DFT results

Li8N2Se (I4_1md) / r2SCAN (remark: without LO-TO splitting) / maximum zone-center phonon frequency (no LO-TO splitting): 698 cm^-1
TiAlFeO5 (Cmc2_1), at 300 kelvin / r²SCAN+U / frequency at which the normalised accumulated lattice thermal conductivity reaches 50%: 74 cm^-1 / frequency at which the normalised accumulated lattice thermal conductivity reaches 90%: 209 cm^-1
Cu3TaTeSe3 (R3m) / HSE06 / high-frequency dielectric constant: 6.37 / refractive index: 2.52 / birefringence Δn: 0.047 / sub-bandgap reflectance: 0.187 / electronic polarizability volume: 29.0 Å³ per formula unit
Al4ZrC4 (P-3m1) / r2SCAN / a-axis resistivity at 300 K: 65 μΩ cm / ρc(300 K): 1400 μΩ cm
HfZnN2 (I-42d), p-type conduction / HSE06 with spin–orbit coupling / Seebeck coefficient at 600 K and a carrier concentration of 1e+18 cm⁻³: 799 μV/K / Seebeck coefficient at 600 K and a carrier concentration of 1e+19 cm⁻³: 601 μV/K / Seebeck coefficient at 600 K and a carrier concentration of 1e+20 cm⁻³: 403 μV/K / Seebeck coefficient at 600 K and a carrier concentration of 1e+21 cm⁻³: 209 μV/K
monoclinic La2SiO5 / r2SCAN / maximum polar-mode LO frequency ωLO: 1024 cm^-1
defect-spinel Al2S3, at 300 kelvin / r2SCAN / frequency at which the normalised accumulated lattice thermal conductivity reaches 50%: 64 cm^-1 / frequency at which the normalised accumulated lattice thermal conductivity reaches 90%: 173 cm^-1
VCrSc2O6 (R3) / r²SCAN+U / highest phonon frequency ω_max: 698 cm^-1 / highest zone-center longitudinal optical phonon frequency: 692 cm^-1 / mean phonon frequency: 383 cm^-1 / TD derived from the average phonon frequency: 734 K / width of the largest phonon bandgap: 19 cm^-1 / zero-point energy: 71.2 meV atom⁻¹